DFT results

compound; space group; system; functional; remark; result
Ba3SrFe2Se9; P3m1; -; DFT (PBEsol); not the ground state; V/N 27.8 Å3/atom
monoclinic Li2MgSnS4; No. 7; -; DFT (PBEsol); -; directionally averaged hole effective mass (harmonic mean) 0.700 m₀
monoclinic Sb3AsSeS2; No. 8; -; optB88-vdW; -; calculated band gap 0.00 eV
rhombohedral Rh4Fe; No. 166; under 4 GPa pressure; PET-OMat-S (machine-learned potential); -; V/N 13.2 Å3/atom
trigonal Pd3Ag6Sn2Bi; No. 156; -; r²SCAN+rVV10; -; V/N 18.2 Å3/atom
orthorhombic TaVNi6; No. 25; +3.6% equibiaxial strain in (010); BLYP; -; DOS within ~0.2 eV of EF 0.751 states/eV per atom
trigonal TaNb2SiC4; No. 156; P3m1 chemical order, 30% hetero-pairs; SevenNet-l3i5 (machine-learned potential); -; relative energy vs. the P3m1 ordering with 40% heteroatomic pairs 0.944 meV/atom
monoclinic MgSnP2O8; No. 12; +1% equibiaxial strain in (010); B3PW91; -; calculated band gap 5.13 eV
cubic Ti3ZrO; No. 221; -; rMS-RPBEl; -; enthalpy of formation -1.00 eV atom⁻¹
rhombohedral Al5NPAs3; No. 160; under 6 GPa pressure; r2SCAN meta-GGA; -; V/N 18.6 Å3/atom
tetragonal Ti2CoAl5; No. 123; -; EAM (force field); without LO-TO splitting; highest optical phonon frequency at Γ 313 cm-1
orthorhombic Ba4NiNbO8; No. 65; -; PBEsol+DMFT; -; "largest long-lived d-shell local moment in the paramagnetic state 1.037 μB; highest instantaneous on-site magnetic moment of the d electrons 1.388 μB"
rhombohedral LaCuO3; -; -3% [0001] uniaxial strain; WC; -; DOS within ~0.2 eV of EF 0.273 states/eV per atom
Lu3NbO7; Pnma; -; mBEEF; doubtful: it includes the strain energy of another functional's geometry; enthalpy of formation -3.56 eV atom⁻¹
β-trisilicon tetranitride; No. 176; -; DFT (PBEsol); -; directionally averaged hole effective mass (harmonic mean) 1.004 m₀
FeCo3Pt; P21/m; -; PBEsol+DMFT; -; "largest long-lived d-shell local moment in the paramagnetic state 2.399 μB; highest instantaneous on-site magnetic moment of the d electrons 2.703 μB"